crystal & space group & case & theory & result \\
\hline
orthorhombic Hf-Co-Ga compound Hf$_3$Co$_3$Ga & Cmcm, no. 63 & - & BEEF-vdW & density of states within about 0.4 eV of the Fermi energy 0.825 states/eV per atom \\
PdCuAl2 & P4/mmm & neutral Pd vacancy, 32-atom cell & HSE & density of states within about 0.4 eV of the Fermi energy 0.179 states/eV per atom \\
rhombohedral Nb$_3$CN$_2$ & R32, no. 155 & neutral $\mathrm{V_{Nb}}$ center (site 1 of 2), 48-atom cell & HSE & density of states within about 0.4 eV of the Fermi energy 0.292 states/eV per atom \\
Heusler MnCo2Si & Fm-3m & Ge substituting for Mn, 1 in 8 & HSE12s & density of states within about 0.4 eV of the Fermi energy 0.479 states/eV per atom; spin polarization near the Fermi level -49.67 %; net spin magnetisation per cell 45.81 Bohr magnetons; largest local spin magnetic moment μ$_{spin}$ 3.784 Bohr magnetons \\